formula, system, method, remark, distance from Te to C (the nearest C among the neighbors of Te and of its starting site) [Å], stretching force constant between Te and C (the nearest C among the neighbors of Te and of its starting site) [eV/Å²], distance from Te to C (the 2nd nearest C among the neighbors of Te and of its starting site) [Å], stretching force constant between Te and C (the 2nd nearest C among the neighbors of Te and of its starting site) [eV/Å²], distance from Te to C (the 3rd to 4th nearest C among the neighbors of Te and of its starting site) [Å], stretching force constant between Te and C (the 3rd to 4th nearest C among the neighbors of Te and of its starting site) [eV/Å²]
cubic diamond (carbon), "tellurium substitutional (TeC), defect charge -1, 1 unpaired spin, with off-site relaxation of Te", PBEsol, "from a small supercell, whose images affect the defect strongly", 1.98, 20.3, 2.01, 15.8, 2.01, 17.4